Relaxed structures from a DFT study of a Ga vacancy near the interface of Al2O3 on As-terminated In0.5Ga0.5As(001)

They can include metastable forms and reference structures, such as a clean host or a free molecule. Learned potentials proposed many of the starting structures, and made any amorphous part.

A periodic cell (Al58As56Ga23H4In24O81, net moment 1 μB), relaxed in r2SCAN:
246
Lattice="11.849 0 0 0 11.7451 0 -0.5169 -0.4714 31.2563" pbc="T T T"
As 4.008 4.676 0.151
As 0.931 0.617 0.261
As 8.175 7.535 0.349
As 8.404 1.744 0.411
As 10.636 4.644 0.423
H 5.22 5.549 0.429
As 0.606 6.353 0.518
As 3.529 9.256 0.621
As 9.728 9.424 0.763
In 5.9 2.576 1.248
In 5.856 8.585 1.537
In -0.006 2.632 1.622
Ga 2.697 11.358 1.597
Ga 8.693 11.488 1.757
Ga 2.594 5.632 1.901
Ga 9.05 5.706 1.947
In 11.722 8.316 2.118
As 4.213 1.234 2.882
As 7.344 4.107 3.003
As 10.154 1.202 3.204
As 4.239 7.082 3.165
As 7.346 9.998 3.226
As 1.417 4.041 3.349
As 1.445 10.014 3.316
As 10.182 6.909 3.742
In 5.706 11.567 4.509
Ga 2.941 2.624 4.574
As 8.842 2.795 4.587
In 5.764 5.53 4.625
Ga 2.88 8.542 4.679
Ga 8.754 8.61 4.786
In 11.739 11.533 4.778
In 11.668 5.184 5.187
As 7.367 1.294 5.97
As 1.529 1.302 6.145
As 4.173 4.149 6.144
As 1.483 7.079 6.124
As 7.291 7.135 6.13
As 4.183 10.138 6.108
As 10.101 10.098 6.213
In -0.115 3.118 7.25
Ga 8.793 -0.063 7.557
In 5.833 2.769 7.561
Ga 2.859 5.717 7.615
In -0.056 8.625 7.579
In 5.779 8.723 7.622
Ga 2.856 11.594 7.629
Ga 8.483 6.07 7.93
As 10.195 1.531 8.842
As 1.483 4.256 9.046
As 7.417 10.218 9.042
As 4.25 1.312 9.086
As 7.369 4.27 9.094
As 4.202 7.206 9.06
As 1.478 10.141 9.08
As 10.161 7.279 9.167
In -0.135 -0.005 10.404
Ga 2.856 2.815 10.503
Ga 8.835 2.828 10.478
Ga 2.829 8.643 10.537
In 5.836 -0.127 10.597
In -0.126 5.67 10.557
In 5.741 5.772 10.593
Ga 8.76 8.805 10.587
As 1.441 1.41 11.955
As 7.448 1.438 11.981
As 10.126 4.224 12.043
As 1.421 7.197 11.991
As 7.37 7.269 11.989
As 4.239 10.074 11.979
As 10.17 10.289 11.987
As 4.174 4.257 12.051
Ga 2.837 -0.132 13.277
Ga 8.71 5.745 13.395
Ga 8.823 0.031 13.472
In 5.862 2.863 13.536
Ga 2.719 5.698 13.476
In -0.139 8.714 13.458
In -0.113 2.804 13.59
In 5.802 8.667 13.591
As 4.181 1.279 14.761
As 10.022 7.194 14.838
As 1.469 10.288 14.794
As 4.051 7.144 14.916
As 7.467 10.31 14.867
As 7.36 4.456 15.041
As 10.165 1.382 15.148
As 1.423 4.278 15.127
Ga 2.887 8.89 16.246
In 5.664 -0.173 16.345
Ga 8.824 8.816 16.302
Ga 2.821 2.551 16.394
Ga 8.729 2.975 16.473
In 11.553 5.821 16.47
In -0.054 -0.205 16.601
In 5.549 5.751 16.57
As 0.795 8.006 17.482
As 6.622 8.004 17.499
H 8.436 0.372 17.739
As 2.144 0.615 17.776
As 7.327 1.408 17.754
As 4.569 3.562 17.75
As 4.698 9.632 17.835
As 10.681 9.494 17.915
As 9.985 4.562 18.237
H 1.128 7.72 18.933
Al 2.995 3.979 19.43
O 9.591 -0.224 19.736
O 1.389 4.69 19.741
O 6.861 5.925 19.822
O -0.03 1.987 19.944
Al -0.185 3.776 19.856
Al 6.902 7.873 19.907
Al 8.616 5.742 19.987
Al 1.55 1.086 20.068
Al 7.433 1.777 20.19
O 6.92 9.644 20.19
O 4.499 0.374 20.326
O 8.754 7.518 20.406
Al 10.376 1.079 20.493
O 9.102 2.365 20.516
Al 8.314 10.699 20.516
O 2.726 2.521 20.616
O 3.798 5.192 20.555
Al 5.612 10.851 20.639
O 6.062 2.817 20.712
Al 4.464 1.983 20.784
O 7.109 0.198 20.946
Al 5.453 5.774 20.872
Al 2.106 5.871 21.032
O 5.429 7.544 21.073
O 1.107 -0.087 21.272
O 2.61 7.55 21.398
O 11.117 3.891 21.58
O 8.714 4.99 21.618
O 0.358 6.422 21.576
Al 9.815 8.278 21.674
O -0.337 8.925 21.836
O 9.098 9.907 21.889
Al 9.301 3.346 22.018
Al 4.123 8.34 22.01
O 4.718 10.058 22.023
O 10.465 0.775 22.272
O 6.207 5.156 22.402
Al 1.053 7.886 22.372
Al 0.614 10.437 22.368
O 4.373 2.693 22.502
Al 6.147 3.357 22.466
O 1.952 4.8 22.497
Al 0.145 5.028 22.615
O 7.763 2.578 22.657
Al 2.686 3.248 22.777
Al 7.886 5.927 22.942
O 9.26 7.195 23.002
O 1.898 9.429 23.028
Al 9.686 10.889 23.237
Al 11.38 1.873 23.331
O 1.209 2.456 23.305
Al 4.764 11.003 23.588
O 5.851 0.776 23.746
O 10.068 3.028 23.671
O 4.076 7.73 23.712
O 11.37 10.76 23.817
O 8.444 0.084 24.048
O 3.501 0.54 24.123
Al 7.414 1.531 24.056
O 1.206 7.314 24.065
O 7.055 7.11 24.202
O 6.088 3.16 24.314
O 11.394 5.204 24.3
O 8.269 4.879 24.412
O 6.109 10.057 24.391
Al 4.605 1.962 24.461
O 9.015 9.49 24.53
O 3.195 3.328 24.625
Al 8.759 7.767 24.625
Al 2.548 8.585 24.555
Al 5.367 7.188 24.78
O 3.731 9.984 24.843
Al 9.925 4.308 24.904
O -0.071 1.42 25.005
Al 7.683 10.501 25
Al 1.472 2.416 25.205
Al 6.656 4.596 25.161
O 5.108 5.483 25.292
Al 0.79 6.092 25.295
Al -0.176 -0.263 25.403
Al 2.977 -0.281 25.667
Al 3.571 4.641 25.824
O 7.799 1.646 25.889
O 2.45 5.93 25.916
O 1.312 10.764 25.938
O 9.486 7.022 25.984
Al 5.282 9.86 25.999
O 0.918 3.725 26.213
O 2.407 1.326 26.266
O 4.9 2.014 26.293
O 5.296 8.099 26.304
O 2.19 8.464 26.311
O 9.805 3.454 26.445
O 10.273 0.054 26.486
Al 9.456 1.666 26.62
O 7.072 10.249 26.628
O 6.792 4.064 26.805
Al 6.495 2.306 26.916
O 0.255 6.73 26.859
O 4.372 11.133 26.87
Al 10.563 7.553 27.233
O 11.098 9.259 27.266
Al 1.093 9.577 27.343
Al 3.414 2.064 27.53
O 3.399 3.882 27.462
Al 2.097 7.006 27.459
Al 1.06 3.691 27.957
Al 5.178 7.631 28.039
Al 10.571 10.827 27.997
O 3.784 6.564 28.22
Al 9.642 3.713 28.311
Al 7.629 10.04 28.308
O 9.298 1.947 28.375
Al 6.708 4.857 28.381
O 6.553 6.592 28.435
O 0.414 11.141 28.376
O 8.315 8.488 28.503
O 1.763 2.139 28.607
O 6.813 2.088 28.629
Al 4.694 11.243 28.639
O 11.304 4.12 28.672
O 1.609 5.353 28.671
O 1.726 8.461 28.656
O 9.003 11.12 28.725
O 8.424 4.921 28.785
O 10.311 6.77 28.83
O 4.674 9.177 28.758
O 4.361 1.353 28.863
Al 3.54 4.956 28.993
O 6.484 11.219 29.027
Al 8.404 6.853 29.126
O 5.311 4.174 29.187
O 2.928 11.033 29.193
Al 7.968 0.812 29.288
Al 1.501 0.461 29.359
Al -0.129 5.74 29.358
Al 3.033 9.266 29.576
Al 5.434 2.448 29.767
H 9.724 9.14 30.614

A periodic cell (Al58As56Ga23H4In24O81, charge -1, net moment 2 μB), relaxed in r2SCAN:
246
Lattice="11.849 0 0 0 11.7451 0 -0.5169 -0.4714 31.2563" pbc="T T T"
As 7.91 2.054 0.205
As 4.099 4.696 0.187
As 8.148 7.769 0.235
As 0.964 0.772 0.262
H 5.189 5.746 0.33
As 10.74 4.98 0.4
As 0.759 6.641 0.513
As 9.621 9.724 0.614
As 3.994 9.966 0.651
In -0.026 2.849 1.565
Ga 8.563 0.036 1.73
In 5.981 8.672 1.73
Ga 2.675 -0.016 1.784
In 5.79 3.093 1.76
Ga 2.624 5.717 1.911
Ga 8.982 5.992 1.854
In 11.678 8.676 1.95
As 10.114 1.42 3.04
As 4.226 1.416 3.124
As 7.586 4.391 3.114
As 4.175 7.241 3.152
As 1.419 4.171 3.344
As 1.46 10.181 3.302
As 7.345 10.254 3.289
As 10.167 7.295 3.531
In 5.885 5.737 4.606
In 11.608 -0.026 4.673
Ga 2.894 2.806 4.725
Ga 2.853 8.693 4.732
In 5.801 0.041 4.805
Ga 8.739 8.798 4.81
In 11.654 5.61 4.904
As 7.588 1.528 5.995
As 9.878 4.124 6.062
As 4.278 4.289 6.144
As 1.444 1.375 6.157
As 1.486 7.2 6.158
As 7.355 7.264 6.175
As 4.182 10.209 6.157
As 10.107 10.245 6.237
Ga 2.796 -0.101 7.634
Ga 8.638 -0.008 7.588
In 5.902 2.75 7.567
In 11.628 2.911 7.563
Ga 2.861 5.739 7.598
Ga 8.808 5.733 7.573
In -0.125 8.695 7.625
In 5.771 8.731 7.651
As 4.205 1.371 9.073
As 10.103 1.365 9.067
As 1.46 4.294 9.054
As 7.375 4.327 9.085
As 4.177 7.213 9.079
As 10.084 7.247 9.092
As 1.456 10.167 9.114
As 7.388 10.202 9.101
In -0.169 -0.093 10.54
Ga 2.822 2.837 10.515
Ga 8.758 2.848 10.501
In 11.672 5.734 10.522
Ga 2.81 8.652 10.545
In 5.789 -0.097 10.578
In 5.748 5.747 10.563
Ga 8.736 8.734 10.565
As 1.426 1.409 11.986
As 7.401 1.433 12.017
As 10.112 4.24 12.041
As 1.399 7.195 12.008
As 7.341 7.244 12.01
As 4.219 10.087 11.992
As 4.155 4.272 12.061
As 10.116 10.195 12.055
Ga 2.819 -0.132 13.299
Ga 8.691 5.731 13.399
Ga 8.787 0.004 13.475
In 5.82 2.859 13.545
Ga 2.701 5.697 13.481
In -0.158 8.674 13.509
In -0.139 2.813 13.584
In 5.783 8.659 13.584
As 4.16 1.267 14.792
As 1.461 10.268 14.826
As 4.034 7.14 14.941
As 9.996 7.159 14.882
As 7.445 10.286 14.891
As 10.154 1.363 15.141
As 1.411 4.266 15.143
As 7.343 4.437 15.054
Ga 8.814 8.801 16.322
Ga 2.871 8.872 16.289
In 5.647 -0.196 16.354
Ga 2.797 2.54 16.406
Ga 8.718 2.943 16.452
In 11.544 5.795 16.487
In -0.072 -0.22 16.607
In 5.541 5.732 16.573
As 0.776 7.984 17.515
As 6.607 7.983 17.52
H 8.432 0.34 17.73
As 7.327 1.38 17.747
As 2.128 0.608 17.794
As 4.564 3.525 17.772
As 10.669 9.479 17.944
As 4.703 9.622 17.885
As 9.984 4.514 18.243
H 1.105 7.696 18.967
Al 2.984 3.945 19.433
O 9.572 -0.26 19.747
O 1.383 4.654 19.751
O 6.863 5.88 19.828
Al -0.19 3.733 19.854
Al 6.903 7.825 19.912
O -0.028 1.943 19.97
Al 8.621 5.694 19.969
Al 1.555 1.047 20.086
Al 7.441 1.732 20.169
O 6.919 9.588 20.216
O 4.471 0.348 20.329
O 8.76 7.467 20.402
Al 10.376 1.032 20.496
O 9.11 2.317 20.52
Al 8.298 10.655 20.525
O 3.795 5.152 20.567
Al 5.576 10.796 20.579
O 2.714 2.501 20.676
O 6.081 2.787 20.704
Al 4.478 1.965 20.752
O 7.083 0.156 20.918
Al 5.454 5.727 20.872
Al 2.104 5.831 21.04
O 5.431 7.492 21.088
O 1.128 -0.133 21.288
O 2.608 7.507 21.411
O 11.119 3.853 21.581
O 8.718 4.942 21.602
O 0.359 6.382 21.598
Al 9.828 8.23 21.658
O -0.325 8.882 21.849
O 9.11 9.855 21.881
Al 9.312 3.307 22.011
Al 4.122 8.296 22.011
O 4.698 10.015 21.998
O 10.478 0.715 22.276
O 6.217 5.112 22.405
Al 1.06 7.839 22.398
Al 0.638 10.388 22.374
O 4.396 2.642 22.496
Al 6.16 3.312 22.457
O 1.956 4.749 22.498
O 7.774 2.532 22.645
Al 0.156 4.976 22.619
Al 2.684 3.176 22.707
Al 7.901 5.884 22.916
O 9.27 7.144 22.987
O 1.908 9.379 23.051
Al 9.721 10.833 23.217
Al 11.39 1.821 23.333
O 1.217 2.397 23.293
Al 4.764 10.952 23.561
O 5.862 0.719 23.738
O 10.08 2.977 23.667
O 4.08 7.693 23.717
O 11.394 10.713 23.823
O 8.443 -0.004 23.997
Al 7.443 1.454 24.006
O 3.505 0.486 24.106
O 1.217 7.27 24.094
O 7.071 7.046 24.219
O 6.093 3.123 24.308
O 11.413 5.152 24.302
Al 4.604 1.918 24.419
O 8.287 4.833 24.378
O 6.105 9.977 24.352
O 9.039 9.416 24.529
O 3.196 3.275 24.601
Al 8.793 7.693 24.623
Al 2.556 8.535 24.582
Al 5.376 7.157 24.777
O 3.741 9.939 24.848
Al 9.932 4.273 24.89
Al 7.687 10.418 24.943
O -0.053 1.378 25.013
Al 6.659 4.593 25.107
Al 1.507 2.373 25.192
O 5.1 5.451 25.261
Al 0.803 6.033 25.313
Al -0.147 -0.31 25.403
Al 2.996 -0.324 25.667
O 7.865 1.627 25.796
Al 3.582 4.587 25.798
O 2.465 5.878 25.934
O 9.547 6.927 25.955
Al 5.296 9.819 25.979
O 1.333 10.711 25.954
O 4.906 1.943 26.248
O 0.952 3.682 26.207
O 2.43 1.279 26.267
O 5.304 8.059 26.31
O 9.826 3.419 26.428
O 2.218 8.409 26.355
O 10.289 -0.003 26.469
Al 9.494 1.625 26.586
O 7.081 10.226 26.578
Al 6.522 2.288 26.756
O 6.798 4.052 26.751
O 0.277 6.68 26.876
O 4.394 11.081 26.87
Al 10.573 7.498 27.241
O 11.127 9.204 27.273
O 3.475 3.825 27.438
Al 1.116 9.523 27.366
Al 3.466 2.008 27.528
Al 2.095 6.924 27.494
Al 1.066 3.641 27.953
Al 5.171 7.568 28.038
Al 10.585 10.777 27.981
Al 7.657 9.976 28.245
Al 9.653 3.665 28.276
O 3.797 6.484 28.254
O 8.379 8.422 28.335
O 9.344 1.892 28.351
O 6.855 1.964 28.414
Al 6.724 4.799 28.351
O 6.559 6.537 28.415
O 0.414 11.101 28.392
O 1.811 2.106 28.588
Al 4.717 11.19 28.637
O 11.313 4.046 28.66
O 1.63 5.26 28.692
O 1.735 8.401 28.708
O 9.009 11.077 28.702
O 8.433 4.864 28.761
O 10.311 6.706 28.828
O 4.655 9.099 28.778
O 4.409 1.298 28.895
Al 3.576 4.846 28.979
O 6.503 11.113 29
Al 8.414 6.825 29.08
O 2.92 10.992 29.136
Al 7.966 0.768 29.208
O 5.388 4.046 29.2
Al 1.514 0.443 29.341
Al -0.178 5.642 29.437
Al 3.029 9.243 29.574
Al 5.638 2.306 29.709
H 9.583 9.428 30.452

A periodic cell (Al58As56Ga23H4In24O81, charge +1), relaxed in r2SCAN:
246
Lattice="11.849 0 0 0 11.7451 0 -0.5169 -0.4714 31.2563" pbc="T T T"
As 0.89 0.67 0.229
As 4.086 4.654 0.217
As 7.932 1.997 0.263
As 8.129 7.601 0.323
As 10.638 4.739 0.41
H 5.203 5.661 0.447
As 0.633 6.422 0.512
As 3.458 9.257 0.634
As 9.627 9.542 0.731
In 5.789 8.615 1.545
In -0.001 2.713 1.584
In 5.651 2.816 1.604
Ga 2.604 11.36 1.581
Ga 8.472 11.62 1.682
Ga 2.57 5.642 1.942
Ga 9.037 5.811 1.924
In 11.649 8.395 2.081
As 4.059 1.222 2.972
As 10.033 1.28 3.042
As 7.335 4.259 3.097
As 4.189 7.113 3.184
As 7.256 10.064 3.205
As 1.37 10.056 3.315
As 1.351 4.084 3.376
As 10.14 6.992 3.736
Ga 2.831 2.658 4.638
As 8.804 2.817 4.563
In 5.636 11.595 4.558
In 5.694 5.619 4.717
Ga 2.805 8.576 4.684
In 11.607 11.599 4.683
Ga 8.696 8.682 4.772
In 11.588 5.239 5.212
As 7.312 1.347 5.964
As 1.391 1.325 6.136
As 1.42 7.12 6.131
As 7.245 7.221 6.149
As 4.101 10.162 6.121
As 4.102 4.18 6.167
As 10.039 10.168 6.191
In 11.658 3.162 7.281
Ga 8.732 -0.014 7.564
In 5.779 2.812 7.579
Ga 2.796 5.762 7.632
In -0.118 8.686 7.569
Ga 2.759 11.627 7.623
In 5.714 8.778 7.654
Ga 8.437 6.117 7.936
As 10.133 1.568 8.853
As 7.366 10.267 9.05
As 4.183 1.337 9.066
As 1.425 4.296 9.053
As 7.324 4.314 9.092
As 4.15 7.237 9.069
As 1.415 10.174 9.089
As 10.115 7.329 9.159
In 11.66 0.031 10.419
Ga 2.808 2.845 10.502
Ga 8.781 2.865 10.489
Ga 2.779 8.674 10.546
In 5.775 -0.085 10.601
In 11.671 5.717 10.565
In 5.696 5.807 10.605
Ga 8.712 8.841 10.594
As 1.404 1.437 11.955
As 7.4 1.467 11.981
As 4.136 4.278 12.048
As 10.087 4.254 12.042
As 1.38 7.226 11.998
As 7.333 7.298 11.992
As 4.198 10.098 11.979
As 10.127 10.314 11.992
Ga 2.802 -0.108 13.28
Ga 8.675 5.77 13.4
Ga 8.78 0.056 13.475
In 5.825 2.891 13.545
Ga 2.685 5.722 13.476
In -0.176 8.742 13.471
In -0.145 2.833 13.591
In 5.766 8.693 13.597
As 4.156 1.293 14.76
As 9.993 7.21 14.843
As 1.445 10.307 14.799
As 4.024 7.16 14.916
As 7.435 10.329 14.87
As 7.338 4.472 15.045
As 10.142 1.397 15.138
As 1.401 4.297 15.124
Ga 8.797 8.833 16.302
Ga 2.864 8.905 16.254
In 5.636 -0.157 16.355
Ga 2.803 2.57 16.391
Ga 8.715 2.982 16.47
In 11.534 5.836 16.469
In -0.076 -0.187 16.606
In 5.526 5.764 16.569
As 0.774 8.02 17.481
As 6.605 8.009 17.499
H 8.431 0.368 17.72
As 4.57 3.561 17.737
As 2.137 0.627 17.765
As 7.325 1.407 17.752
As 4.686 9.638 17.843
As 10.659 9.508 17.913
As 10 4.542 18.23
H 1.105 7.732 18.932
Al 3.012 3.96 19.434
O 9.599 -0.235 19.732
O 1.408 4.671 19.748
O 6.876 5.905 19.813
Al -0.165 3.756 19.855
Al 6.917 7.852 19.902
O -0.008 1.968 19.953
Al 8.631 5.719 19.97
Al 1.572 1.069 20.07
Al 7.455 1.759 20.188
O 6.935 9.623 20.188
O 4.509 0.352 20.321
O 8.773 7.493 20.396
Al 10.397 1.058 20.49
O 9.128 2.345 20.512
Al 8.329 10.677 20.512
O 2.746 2.503 20.636
O 3.82 5.164 20.564
Al 5.625 10.829 20.629
O 6.079 2.798 20.711
Al 4.487 1.959 20.786
O 7.124 0.178 20.942
Al 5.474 5.751 20.871
Al 2.128 5.842 21.043
O 5.451 7.52 21.078
O 1.142 -0.113 21.268
O 2.632 7.521 21.408
O 11.14 3.873 21.582
O 8.735 4.965 21.599
O 0.382 6.396 21.596
Al 9.844 8.248 21.659
O -0.307 8.9 21.839
O 9.125 9.875 21.875
Al 9.332 3.329 22.01
Al 4.143 8.317 22.01
O 4.739 10.034 22.02
O 10.493 0.744 22.271
O 6.235 5.134 22.403
Al 1.078 7.858 22.386
Al 0.656 10.409 22.36
O 4.4 2.656 22.512
Al 6.172 3.334 22.464
O 1.975 4.763 22.505
O 7.79 2.556 22.641
Al 0.173 4.997 22.625
Al 2.703 3.204 22.765
Al 7.92 5.901 22.922
O 9.287 7.164 22.989
O 1.932 9.401 23.033
Al 9.735 10.853 23.212
Al 11.403 1.838 23.34
O 1.236 2.407 23.318
Al 4.796 10.971 23.584
O 5.889 0.745 23.736
O 10.097 3.001 23.67
O 4.103 7.712 23.716
O 11.412 10.736 23.811
O 8.474 0.022 24.014
Al 7.471 1.477 24.008
O 3.533 0.504 24.124
O 1.232 7.295 24.087
O 7.089 7.063 24.225
O 6.112 3.146 24.316
O 11.44 5.167 24.319
Al 4.633 1.932 24.433
O 8.308 4.853 24.388
O 6.139 10.014 24.385
O 9.063 9.437 24.53
O 3.215 3.288 24.627
Al 8.809 7.716 24.624
Al 2.581 8.562 24.558
Al 5.394 7.175 24.783
Al 9.953 4.288 24.9
O 3.769 9.956 24.854
O -0.059 1.394 25.028
Al 7.724 10.446 24.975
Al 6.679 4.616 25.116
Al 1.512 2.374 25.22
O 5.116 5.471 25.273
Al 0.819 6.075 25.316
Al -0.14 -0.301 25.4
Al 3.015 -0.315 25.673
O 7.894 1.648 25.809
Al 3.605 4.601 25.814
O 2.475 5.882 25.942
O 1.347 10.722 25.937
O 9.557 6.963 25.971
Al 5.322 9.834 25.998
O 2.447 1.282 26.289
O 4.937 1.948 26.263
O 0.97 3.664 26.253
O 5.329 8.074 26.322
O 2.234 8.42 26.32
O 9.854 3.44 26.447
O 10.309 0.004 26.49
Al 9.533 1.643 26.588
O 7.12 10.23 26.614
Al 6.553 2.307 26.767
O 6.81 4.072 26.763
O 0.3 6.68 26.91
O 4.406 11.088 26.891
Al 10.594 7.517 27.246
O 11.14 9.218 27.279
Al 1.134 9.531 27.341
Al 3.496 2.013 27.534
O 3.512 3.833 27.456
Al 2.151 6.965 27.47
Al 1.093 3.626 27.989
Al 10.62 10.793 28.001
Al 5.211 7.593 28.054
Al 9.686 3.68 28.295
O 3.832 6.503 28.255
Al 7.683 9.992 28.285
O 9.374 1.902 28.364
O 6.895 2.007 28.439
Al 6.747 4.813 28.362
O 6.584 6.548 28.446
O 0.464 11.1 28.382
O 8.371 8.437 28.452
O 1.845 2.103 28.632
O 11.343 4.077 28.696
O 1.679 5.262 28.715
O 1.77 8.419 28.661
O 9.05 11.081 28.748
Al 4.744 11.19 28.654
O 8.458 4.876 28.774
O 10.337 6.726 28.84
O 4.705 9.132 28.795
O 4.443 1.311 28.901
Al 3.606 4.867 28.98
O 6.54 11.159 29.022
Al 8.435 6.812 29.114
Al 8.002 0.782 29.199
O 5.412 4.072 29.24
O 2.974 11.008 29.217
Al -0.085 5.708 29.344
Al 1.546 0.429 29.355
Al 3.057 9.239 29.589
Al 5.654 2.326 29.698
H 9.642 9.209 30.583

A periodic cell (Al58As56Ga23H4In24O81, charge -1), relaxed in r2SCAN:
246
Lattice="11.849 0 0 0 11.7451 0 -0.5169 -0.4714 31.2563" pbc="T T T"
As 3.914 4.625 0.058
As 0.966 0.563 0.287
As 8.774 1.621 0.417
As 10.643 4.614 0.432
H 5.214 5.309 0.431
As 8.209 7.492 0.373
As 0.593 6.334 0.52
As 3.583 9.271 0.615
As 9.769 9.372 0.792
In 6.28 2.373 1.127
In 5.901 8.557 1.529
In 11.77 2.549 1.617
Ga 2.793 11.386 1.604
Ga 2.604 5.589 1.834
Ga 8.816 11.452 1.822
Ga 9.082 5.656 1.981
In 11.773 8.296 2.131
As 4.356 1.248 2.83
As 7.413 4.021 3.024
As 4.261 7.038 3.126
As 7.395 9.963 3.239
As 1.448 3.979 3.3
As 1.508 10.004 3.31
As 10.198 1.177 3.354
As 10.234 6.88 3.754
Ga 3.014 2.593 4.517
In 5.739 11.538 4.496
In 5.798 5.483 4.575
As 8.883 2.793 4.699
Ga 2.93 8.511 4.658
Ga 8.793 8.574 4.792
In -0.03 11.488 4.833
In 11.752 5.147 5.149
As 7.39 1.247 6.001
As 1.619 1.282 6.145
As 4.213 4.123 6.128
As 1.532 7.051 6.121
As 7.322 7.088 6.116
As 4.229 10.104 6.109
As 10.142 10.054 6.234
In -0.064 3.09 7.216
Ga 8.831 -0.098 7.566
In 5.854 2.735 7.558
Ga 2.902 5.682 7.604
In -0.021 8.577 7.581
In 5.821 8.682 7.61
Ga 2.91 11.565 7.63
Ga 8.509 6.036 7.921
As 10.238 1.508 8.836
As 1.518 4.223 9.041
As 7.449 10.181 9.047
As 4.283 1.288 9.105
As 7.393 4.239 9.094
As 4.235 7.179 9.06
As 1.512 10.112 9.075
As 10.187 7.241 9.172
In -0.102 -0.031 10.393
Ga 2.882 2.791 10.505
Ga 8.868 2.802 10.466
In -0.094 5.632 10.547
Ga 2.859 8.618 10.53
In 5.872 -0.155 10.595
In 5.77 5.744 10.589
Ga 8.789 8.773 10.585
As 1.461 1.388 11.958
As 7.478 1.417 11.979
As 10.15 4.201 12.043
As 1.444 7.17 11.984
As 7.393 7.246 11.992
As 4.263 10.055 11.979
As 10.195 10.269 11.983
As 4.196 4.237 12.055
Ga 2.858 -0.151 13.274
Ga 8.732 5.723 13.391
In -0.117 8.69 13.444
Ga 8.847 0.012 13.468
In 5.885 2.842 13.529
Ga 2.737 5.678 13.474
In -0.096 2.78 13.59
In 5.823 8.648 13.586
As 4.197 1.265 14.76
As 10.038 7.181 14.834
As 1.48 10.269 14.786
As 4.064 7.133 14.912
As 7.486 10.296 14.865
As 7.374 4.442 15.039
As 1.435 4.261 15.128
As 10.175 1.37 15.155
Ga 2.899 8.879 16.238
In 5.68 -0.186 16.338
Ga 8.84 8.802 16.299
Ga 2.833 2.534 16.394
Ga 8.735 2.966 16.477
In 11.562 5.809 16.468
In -0.045 -0.223 16.59
In 5.561 5.743 16.562
As 0.806 7.995 17.482
As 6.629 8 17.498
As 4.568 3.57 17.749
H 8.434 0.374 17.759
As 2.143 0.598 17.772
As 7.323 1.408 17.761
As 4.701 9.626 17.827
As 10.692 9.482 17.915
As 9.972 4.576 18.24
H 1.139 7.709 18.933
Al 2.984 3.994 19.419
O 9.589 -0.214 19.738
O 1.377 4.707 19.733
O 6.85 5.94 19.827
O -0.045 2.004 19.932
Al -0.196 3.792 19.855
Al 6.891 7.889 19.907
Al 8.605 5.758 19.993
Al 1.534 1.099 20.052
Al 7.415 1.792 20.197
O 6.911 9.662 20.19
O 4.499 0.388 20.331
O 8.742 7.536 20.408
Al 10.365 1.097 20.495
O 9.084 2.379 20.521
O 3.783 5.213 20.542
Al 8.308 10.715 20.517
O 2.715 2.523 20.558
O 6.044 2.827 20.717
Al 5.611 10.869 20.657
Al 4.44 2 20.782
Al 5.437 5.793 20.869
O 7.107 0.212 20.957
Al 2.092 5.892 21.019
O 5.414 7.563 21.07
O 1.084 -0.065 21.267
O 2.597 7.573 21.387
O 11.104 3.907 21.577
O 8.699 5.01 21.627
O 0.341 6.444 21.56
Al 9.798 8.297 21.68
O -0.355 8.945 21.827
O 9.081 9.926 21.896
Al 9.28 3.362 22.023
Al 4.108 8.36 22.011
O 4.708 10.076 22.031
O 10.452 0.8 22.273
O 6.185 5.173 22.398
Al 1.039 7.911 22.357
Al 0.588 10.461 22.366
O 4.339 2.729 22.49
Al 6.121 3.374 22.469
O 1.938 4.835 22.493
Al 0.126 5.055 22.606
O 7.742 2.6 22.667
Al 2.677 3.301 22.828
Al 7.862 5.943 22.951
O 9.238 7.218 23.006
O 1.88 9.455 23.017
Al 11.366 1.902 23.326
O 1.193 2.5 23.307
Al 9.655 10.906 23.253
Al 4.741 11.029 23.596
O 5.823 0.807 23.742
O 10.051 3.052 23.671
O 4.054 7.747 23.709
O 11.342 10.771 23.818
O 1.184 7.34 24.046
O 8.42 0.118 24.059
O 3.481 0.568 24.129
Al 7.383 1.561 24.074
O 7.027 7.139 24.186
O 6.061 3.182 24.313
O 11.364 5.235 24.285
O 8.241 4.898 24.421
O 6.086 10.097 24.401
Al 4.585 1.986 24.488
O 8.981 9.521 24.531
O 3.182 3.363 24.639
Al 8.723 7.798 24.624
Al 2.522 8.609 24.553
Al 5.344 7.202 24.779
O 3.705 10.007 24.841
Al 9.904 4.327 24.907
O -0.08 1.431 24.987
Al 7.657 10.538 25.021
Al 1.438 2.438 25.213
Al 6.637 4.598 25.186
O 5.093 5.499 25.306
Al 0.762 6.124 25.278
Al -0.201 -0.243 25.403
Al 2.953 -0.256 25.672
Al 3.547 4.674 25.846
O 7.744 1.655 25.914
O 2.419 5.958 25.894
O 1.289 10.791 25.938
O 9.436 7.058 25.988
Al 5.258 9.88 26.008
O 0.874 3.754 26.2
O 2.382 1.355 26.261
O 4.871 2.061 26.311
O 5.278 8.118 26.293
O 2.157 8.49 26.306
O 9.774 3.469 26.441
O 10.245 0.088 26.475
Al 9.407 1.686 26.634
O 7.04 10.262 26.64
O 6.781 4.069 26.826
O 0.214 6.774 26.819
O 4.353 11.166 26.862
Al 6.457 2.316 26.984
Al 10.53 7.583 27.227
O 11.067 9.29 27.254
Al 1.064 9.606 27.348
Al 3.361 2.099 27.544
O 3.319 3.916 27.473
Al 2.053 7.028 27.455
Al 1.041 3.735 27.947
Al 5.156 7.649 28.03
Al 10.536 10.855 27.99
O 3.752 6.596 28.183
Al 9.617 3.733 28.322
Al 7.591 10.061 28.326
O 9.253 1.977 28.377
Al 6.683 4.875 28.399
O 6.529 6.612 28.436
O 0.377 11.171 28.37
O 8.278 8.511 28.529
O 1.709 2.16 28.596
O 1.553 5.427 28.635
Al 4.66 11.283 28.639
O 6.761 2.113 28.701
O 11.28 4.148 28.666
O 1.695 8.488 28.653
O 4.651 9.2 28.732
O 8.963 11.146 28.693
O 8.403 4.946 28.79
O 10.289 6.799 28.823
O 4.311 1.378 28.852
Al 3.506 5.017 29.012
O 6.445 11.243 29.042
Al 8.382 6.872 29.139
O 5.26 4.213 29.155
O 2.894 11.046 29.172
Al 7.93 0.828 29.324
Al 1.469 0.481 29.367
Al -0.161 5.766 29.369
Al 3.017 9.282 29.568
Al 5.317 2.504 29.825
H 9.763 9.109 30.645
